Calculated properties

Crystal & Symmetry & Functional & Highest zone-centre vibration of the computed cell [cm⁻¹] \\
\hline
tetragonal tantalum tetratelluride & No. 124 & DFT-PBEsol & 182.6 \\